When MgCu in P63/mmc, no. 194 is calculated with r²SCAN, the magnetization M is 0.00 Bohr magnetons per atom. We ran r²SCAN+rVV10 on BeGaPSe in R3m, no. 160 and found that its magnetization M is 0.00 Bohr magnetons per atom.